Computed values

scalar-relativistic r2SCAN run on isolated neutral Zn–Ir atom pair, lowest-energy state found, ratio of the interatomic potential to the unscreened nuclear repulsion (remark: not checked against measurements; lacks spin-orbit coupling, which matters here) finished: screening function at r = 1 Å = 0.00503, screening function at r = 1.1 Å = 0.00345, screening function at r = 1.2 Å = 0.00236, screening function at r = 1.3 Å = 0.00161, screening function at r = 1.4 Å = 0.00109, screening function at r = 1.5 Å = 0.000725
r2SCAN ΔSCF on r2SCAN+rVV10 geometries run on bare NiSi(010), in the setting Pnma, whose b is the shortest axis, surface Ni atom (bonded to 4 Si, and to S of the adsorbate; 0.2 Å above the adsorbate-free surface's top heavy atom) beside intact adsorbed EtSH, coverage 0.89 per nm² (remark: its lab check passed, but had no case like this; the thin slab distorts; the surface is metastable, as it has a lower form; at best metastable, as a reacted form is lower) finished: Ni 2p3/2 BE shift from the substrate signal = -0.66 eV, initial-state contribution to the Ni 2p3/2 core-level shift relative to the substrate peak = -0.62 eV, final-state (screening) contribution to the Ni 2p3/2 binding energy shift from the substrate line = -0.04 eV
HSE06 on r2SCAN geometries run on amorphous InGaZnO4, Ga atom (bonded to 4 O; 3.93 Å from the defect) at interstitial H (charge -1; as H on metal; nearest metals Zn at 1.7 Å, Zn at 1.7 Å, Ga at 2.8 Å, Zn at 3.4 Å and Ga at 3.5 Å) (remark: such values missed their lab check; a learned potential made the glass; usually not the lowest form at this charge; includes a lasting rearrangement of the glass) finished: ⁷¹Ga NMR quadrupolar coupling parameter C_Q = -15.2 MHz
LAK ΔSCF on r2SCAN geometries run on amorphous In-Ga-Zn oxide (In:Ga:Zn = 1:1:2), O atom (of a hydroxyl; neighbours Zn at 2.01 Å (which has 4 O), Zn at 2.08 Å (5 O), In at 2.36 Å (6 O); H at 0.970 Å; 0.97 Å from the defect) at interstitial H (charge +1; as a hydroxyl; nearest metals Zn at 2.4 Å, Zn at 2.6 Å, Zn at 2.9 Å, In at 2.9 Å and In at 3.4 Å) (remark: a learned potential made the glass; without the cell's charged background, about 0.2 eV higher per unit of positive charge) finished: O 1s core-level binding energy shift relative to the O average in the defect-free film = 2.09 eV
PBEsol run on Pt6 cluster adsorbed on the bare TiN(111) surface with Ti termination, lowest-energy flat-lying configuration (remark: the slab's magnetism may be an artefact) finished: shortest Pt-Pt internuclear distance in the cluster = 2.79 angstrom, nearest-neighbor distance to a surface Ti atom = 2.47 angstrom, net Bader charge of the cluster = -5.20 e, m_s of the cluster (Hirshfeld, net) = 0.0 Bohr magnetons, cluster–support adhesion energy, E_adh (gas-phase cluster fixed in the adsorbed geometry as reference, positive for binding) = 27.09 eV
a collision-limit estimate on PBE0-D3(BJ) run on gas-phase reaction Sn(SiH3)Cl3 → Sn(SiH3)Cl2 + Cl (remark: not checked against measurements) finished: log10 of the upper limit to the high-pressure-limit rate constant (s⁻¹) at 200 °C = -21.7, log10 of the upper limit to the high-pressure-limit rate constant (s⁻¹) at 300 °C = -14.8, log10 of the upper limit to the high-pressure-limit rate constant (s⁻¹) at 400 °C = -10.0
r2SCAN+rVV10 run on H₂ on θ = 0.25 ML O (hcp hollows, 2×2) on Ru(0001), molecular adsorbate, areal density 0.99 nm⁻² (remark: partly dissociated, with a bond stretched by over 18%) finished: net atoms-in-molecules (Bader) charge on the adsorbate = -0.02 e, ΔΦ = -0.16 eV
RPBE-D3//r2SCAN+rVV10 run on BuPO3H2 adsorbed on bare α-MoO3(010), molecular adsorbate, areal density 0.77 nm⁻² (remark: not checked against measurements) finished: electronic adsorption energy ΔE_ads, exothermic negative = -0.48 eV
r2SCAN-D4//ωB97X-D3(BJ) run on gas-phase ion-pair formation e⁻ + C6H5I → C6H4I⁺ (SMILES Ic1[c]cccc1) + H⁻ + e⁻, parent molecule: iodobenzene (remark: not checked against measurements) finished: reaction threshold energy from thermochemistry at 0 K = 12.27 eV
rev-vdW-DF2 with HSE06 band edges run on Al7 Ga1 N8 [No. 8], As on the Ga site (AsGa), atomically ordered alloy, each species in equilibrium with its pure elemental phase (remark: not checked against measurements) finished: formation energy ΔE_f with the Fermi level at the center of the bandgap = 3.51 eV, q minimizing the formation energy E_f(q) at E_F = E_g/2 above the VBM = 2 e
PBE0-D3(BJ)//ωB97X-D3(BJ) run on gas-phase dissociative ionization e⁻ + CuCp(OH2) → CuCp⁺ + H2O + 2 e⁻ (remark: not checked against measurements) finished: reaction threshold energy from thermochemistry at 0 K = 8.28 eV
transition-state theory on r2SCAN+rVV10 run on single Ru adatom on a single pseudomorphic layer of Nb on Ta(110) (remark: not checked against measurements; the added element's arrangement is assumed) finished: adatom hop rate per path along the easy diffusion direction at 25 °C = 3500 s⁻¹, adatom hop rate per path along the easy diffusion direction at 100 °C = 190000 s⁻¹, adatom hop rate per path along the easy diffusion direction at 250 °C = 1.8e+07 s⁻¹, adatom hop rate per path along the easy diffusion direction at 400 °C = 2.2e+08 s⁻¹
r2SCAN-D4//ωB97X-D3(BJ) run on dissociative electron attachment to gas-phase GeOCl₂ yielding O⁻ and GeCl₂ (remark: not checked against measurements) finished: reaction threshold energy from thermochemistry at 0 K = 1.95 eV
rev-vdW-DF2 on r2SCAN+rVV10 geometries run on isolated K atom on substrate-free 1T-PtSe₂ single layer with a cross-layer Se vacancy pair on nearest-neighbour top and bottom sites (remark: the same calculation in r2SCAN+rVV10 missed its lab check) finished: depth of the deepest binding site below the free-atom energy (positive if bound) = 2.80 eV, transition-state energy for penetration relative to the free atom = -0.29 eV, energy at the global minimum site vs. adatom on the pristine sheet = -1.02 eV, energy relative to an adatom on the pristine sheet at the transition state for passing through = 1.50 eV
HSE06 run on near-interface O vacancy with 2 N substituted for 2 O beside it, for amorphous SiO₂ on amorphous InGaZnO₄, 1.3 angstroms inside the InGaZnO₄ (amorphous) from interface 1 (remark: one site in one model; a metastable level; this method missed its lab check) finished: (+1/0) charge transition level above the VBM of amorphous InGaZnO₄ = 1.56 eV
ωB97M-V/SMD//B3LYP-D4 run on first transition state in the aqueous cleavage of the Ge-O bond of Ge(OH)3-OGe(OH)3 (a cluster model of GeO2) by NH2OH (by its O), 3 further explicit waters, etchant at 1 mol/L, associative path; at this point: Ge-O forms finished: Wiberg bond index of the Ge–O bond to the leaving group = 0.75, IAO charge on the central Ge atom = 1.77 e, partial charge on the leaving oxygen from intrinsic atomic orbital analysis = -0.94 e, Wiberg index for the partially formed Ge-O bond = 0.08
r2SCAN run on 3C-SiC (F-43m) at a substitutional Te doping level of 4.5×10²⁰/cm³ (0.926% of Si sites), periodically doped with neutral impurities, r2SCAN cell parameters from before doping (remark: the same calculation in HSE06 missed its lab check) finished: relative SOC correction to m_opt for the undoped host with rigid bands at the same electron concentration n = 0.0 %
LDA run on w-AlN:(Hf,C) with Hf substituting 8.33% of cations and C substituting 8.33% of anions, zero stress, single Al₄₄Hf₄C₄N₄₄ SQS, lowest-energy unconstrained switching path found, 48 f.u. reversed (remark: not checked against measurements) finished: switching barrier E_b = 86.5 meV per formula unit
ωB97M-V//ωB97X-D3(BJ) run on the gas-phase dissociation AsOF3 → AsF3 + O (remark: not checked against measurements; unsure, as CCSD(T) disagrees) finished: bond dissociation energy at 0 K = 2.61 eV
r2SCAN+rVV10 run on GeH₄/a-SiO₂ with 4.1 surface Si-CH₃ groups per nm², molecular adsorbate, areal density 0.69 nm⁻² (remark: one small patch, and a learned potential made the glass) finished: surface deformation energy = 0.00 eV, adsorbate strain energy (distortion/interaction analysis) = 0.00 eV, ΔE_int of the deformed adsorbate and slab = -0.29 eV, nonlocal vdW term of the adsorption energy = -0.21 eV, zero-point vibrational energy difference upon adsorption = 0.03 eV, highest harmonic wavenumber of the adsorbate = 2187 cm⁻¹
transition-state theory with Eckart tunneling on CCSD(T)//ωB97X-D3(BJ) run on Zn(CH₃)₂ + SiH₃N(CH₃)₂ → Zn(N(CH₃)₂)(CH₃) + SiH₃CH₃ (ligand exchange, gas phase) (remark: not checked against measurements; its basis overbinds saddles with such heavy atoms, so the barrier is probably too low) finished: log₁₀[k_∞(100 °C)/(cm³ molec⁻¹ s⁻¹)] = -25.3, log₁₀[k_∞(200 °C)/(cm³ molec⁻¹ s⁻¹)] = -23.2, log₁₀[k_∞(300 °C)/(cm³ molec⁻¹ s⁻¹)] = -21.7, log₁₀[k_∞(400 °C)/(cm³ molec⁻¹ s⁻¹)] = -20.7
ωB97M-V/C-PCM//B3LYP-D4 run on aqueous reaction H3PO4 + H4O7Si4 (SMILES O[Si]12O[SiH]3O[SiH](O[SiH](O3)O1)O2) → H2O + H5O10PSi4 (SMILES O=P(O)(O)O[Si]12O[SiH]3O[SiH](O[SiH](O3)O1)O2), in pure water, 1 M undissociated molecules, continuum solvation only (remark: checked against only a few measurements) finished: ΔG_rxn at 25 °C = 18.1 kJ/mol
r2SCAN+rVV10 run on Si₃₂C₁₆O₄₈H₃₂ supercell representing OSG (SiCOH) with one CH₂ bridge per three oxygen bridges, one CO2 molecule, at one cell's bottleneck, in a ring of 8 Si, 2 C and 6 O atoms, centred 2.06 Å from the nearest atom of the undisturbed glass, closest contact C to H 2.25 Å, at the transition state (remark: the glass is a bond-switching model) finished: harmonic vibrational frequency of the guest's 7th highest mode with the glass atoms frozen = 150 cm⁻¹, harmonic vibrational frequency of the guest's 8th highest mode with the glass atoms frozen = 110 cm⁻¹
r2SCAN run on N_O defect in a-In-Ga-Zn-O with a cation ratio of In:Ga:Zn = 3:2:1, O site with d(O–Ga) = 2.00 Å and d(O–In) = 2.15, 2.17, 2.23 Å in the defect-free cell (remark: a learned potential made the glass; not checked against measurements, and a related check on crystals missed; the RPA puts such levels lower in energy; one site in one model) finished: charge-state transition level (1-/1+) under the CBM = 0.65 eV
ωB97X-D3(BJ) run on gaseous BCl2(NH2)⁺, doublet, cation of: aminodichloroborane finished: zero-point vibrational energy = 0.858 eV, lowest harmonic vibrational wavenumber = 150 cm⁻¹, maximum harmonic vibrational wavenumber = 3534 cm⁻¹
PBEsol ΔSCF on r2SCAN+rVV10 geometries run on clean Si(100)-p(2×2) with buckled dimers, Nb atom (in Cl2Nb; bonded to 2 Cl, and to 3 Si of the surface) of reacted NbCl5 (split into Cl2Nb (on Si) and 3 × Cl (on Si)), surface coverage 0.85 nm⁻² (remark: its lab check passed, but had no case like this; its calibration, in a metal, may not carry over; other products may be lower; less sure, as electrons probably drifted into a level that the hole pulls down; less sure for a transition metal in a compound) finished: Nb 3d5/2 BE (vs. E_vac of the adsorbate-free surface, one-point calibration to experiment) = 209.23 eV
PBE0-D3(BJ)//ωB97X-D3(BJ) run on cleavage of the MoBr₂(CO)₂–CO bond in gas-phase MoBr₂(CO)₃ (remark: not checked against measurements; a ground state's spin is unsure) finished: bond dissociation energy at 0 K = 1.11 eV
r2SCAN + a wind-force scattering model run on Hf1 Si1 [No. 62], migration of a lattice Si atom into a neighboring V_Si site, jump distance 3.63 Å, fractional displacement (0.5, 0, -0.22) (remark: this method missed its lab check; its sign is often wrong in transition metals) finished: electron-wind coefficient K = Z*_wind ρ for current along the jump (negative for a push along the electron flow) = 107 micro-ohm cm, electromigration wind-force coefficient K, Z*_wind × ρ, with j ∥ a (negative = force in the direction of electron flow) = 51 micro-ohm cm
r2SCAN+rVV10 run on MoF₆ on F- and NH-terminated β-Si₃N₄(0001) (6.0 and 6.0 per nm², respectively), molecular adsorbate, areal density 0.67 nm⁻² (remark: the gap nearly closes, so it's sensitive to the cell and method) finished: net atoms-in-molecules (Bader) charge on the adsorbate = -0.07 e, vacuum level shift upon adsorption = 0.06 eV
r2SCAN+rVV10 with PBEsol's Born charges and ε∞ run on perovskite SrHfO₃:Ba (4 Ba_Sr per 8 f.u.), one quasi-random cell, stress-free, space group Pmm2, pseudocubic axes a ≤ b ≤ c, single domain at 0 K and fixed strain (remark: this method missed its lab check) finished: isotropic average of the static dielectric tensor = 34.4, static κ along the a axis = 34.6, static ε_r along b = 36.6, static ε_r along c = 31.9
LC-ωPBE-D3(BJ)/SMD//B3LYP-D4 run on reaction of Sn(OH)₂F–OSn(OH)₃ (model compound for SnO₂) with HF and the H₃O⁺ ion that cleaves the Sn–O linkage in water, microsolvated by 3 additional H2O, c(preassociated etchant) = 1 mol/L, entering ligand first adds to the metal center (remark: this method missed its lab check; includes the metal's uptake of water; the metal may hold too few waters; forms with a further bridge, which can be much lower, were left out) finished: relative Gibbs energy of the pre-reactive complex (25 °C, separated reactants as zero) = -100.6 kJ/mol, Gibbs free energy of the first intermediate (bond intact, new non-water ligand on the metal) relative to the separated reactants at 25 °C = -159.1 kJ/mol, free energy of intermediate 2, with the bond unbroken and a new non-aqua ligand on the metal centre, relative to the isolated reactants at 25 °C = -96.3 kJ/mol, G(TS3, Sn-O breaking) − ΣG(isolated reactants) at 25 °C = -93.5 kJ/mol, G_rel of the product complex (25 °C, reference: infinitely separated reactants) = -139.3 kJ/mol
optB88-vdW on rev-vdW-DF2 geometries run on clean gold (111) surface, ordered monolayer of the thiol C4H10S (R-SH → RS* + ½ H2, R = butyl), molecular coverage 3.92 nm⁻², 2 per periodic cell (remark: not checked against measurements; noisy by about 0.05 eV; without the herringbone reconstruction) finished: WF of the uncoated surface = 5.51 eV